Compound & System & Functional & Remark & Dopant or impurity segregation energy, bulk W substitutional site as zero (negative if trapped) [eV] \\
\hline
Ni segregated at the Σ9 (114)[1-10] symmetric tilt grain boundary in bcc W & solute on the roomiest W site, 0.85 nm² of boundary per solute atom & r²SCAN & this method missed its lab check & -0.25 \\